WC predicts that a sheet of TiVO4 (+0.75% uniaxial strain in its plane, at right angles to a shortest lattice vector) has an E_vac − EF of 6.3 eV.
BLYP predicts that a 2D form of Ge has an E_vac − EF of 4.5 eV.
DFT (PBE) gives a sheet of CoMoS2Se2 (-3% uniaxial strain in its plane, at right angles to a shortest lattice vector) an E_vac − EF of 4.9 eV.
DFT (PBEsol) gives a 2D form of NbMoSe₄ an E_vac − EF of 5.5 eV.
DFT (PBEsol) gives a 2D form of VS₂ (+0.75% uniaxial strain along the shortest lattice vector) an E_vac − EF of 6.0 eV.
DFT (PBEsol) predicts that a sheet of WHfTe4 (+0.5% biaxial strain in its plane) has an E_vac − EF of 5.1 eV.
DFT (PBEsol) gives a sheet of SnMoTe4 an E_vac − EF of 4.9 eV.
DFT (PBEsol) predicts that a 2D form of Hf₄MoSe₁₀ has an E_vac − EF of 5.4 eV.
DFT (PBEsol) predicts that a 2D form of CrTaSe₄ has an E_vac − EF of 5.0 eV.
DFT-LDA predicts that a 2D form of SnSSe has an E_vac − EF of 6.0 eV.
rSCAN gives a 2D form of TiSSe (remark: doubtful) an E_vac − EF of 5.6 eV.
DFT (PBEsol) gives a sheet of Sn2S2SeTe (remark: doubtful) an E_vac − EF of 4.9 eV.
DFT (PBEsol) predicts that a 2D form of SnCuO₂ has an E_vac − EF of 4.9 eV.
DFT (PBEsol) gives a 2D form of ordered PtS₀.₅Te₀.₅ (+0.5% uniaxial strain along the shortest lattice vector) (remark: doubtful) an E_vac − EF of 4.6 eV.
LDA+SOC gives a sheet of TiReS2Se2 (remark: doubtful) an E_vac − EF of 5.8 eV.
WC predicts that a sheet of WReS4 has an E_vac − EF of 4.4 eV.
DFT-LDA gives a 2D form of ReMoSe₄ an E_vac − EF of 4.5 eV.
DFT (PBEsol) predicts that a 2D form of NiClI (remark: doubtful) has an E_vac − EF of 4.7 eV.
DFT (PBE) predicts that a 2D form of CoNbS₄ (+0.5% uniaxial strain along the shortest lattice vector) has an E_vac − EF of 5.2 eV.
WC gives a 2D form of MnCrO₄ an E_vac − EF of 7.2 eV.
DFT (PBEsol) predicts that a sheet of VSe2 (-1% biaxial strain in its plane) has an E_vac − EF of 5.5 eV.
WC gives a sheet of HfZrSn2Te8 an E_vac − EF of 5.1 eV.
MS2 predicts that a 2D form of TaS₂ (biaxial strain ε∥ = +1%) has an E_vac − EF of 6.1 eV.
DFT (PBEsol) gives a 2D form of Sc₄NOCl₄ (remark: doubtful) an E_vac − EF of 4.3 eV.
revPBE gives a sheet of NbSe2 (on the lattice of MoSe2) an E_vac − EF of 5.3 eV.
DFT (PBE) gives a sheet of SnSeTe (remark: doubtful) an E_vac − EF of 5.3 eV.
DFT (PBEsol) predicts that a 2D form of Sb (biaxial strain ε∥ = +1%) has an E_vac − EF of 3.9 eV.
DFT (PBEsol) predicts that a 2D form of CrNb₂S₆ has an E_vac − EF of 5.8 eV.
DFT (PBE) gives a 2D form of BGeTe an E_vac − EF of 3.6 eV.
PBE+SOC predicts that a sheet of ZrSnSe4 (on the lattice of TiSnSe4) has an E_vac − EF of 5.8 eV.
DFT (PBEsol) predicts that a sheet of Pt3Se4Te2 (-1% biaxial strain in its plane) (remark: doubtful) has an E_vac − EF of 4.8 eV.
DFT-LDA gives a 2D form of TaSe₂ an E_vac − EF of 5.7 eV.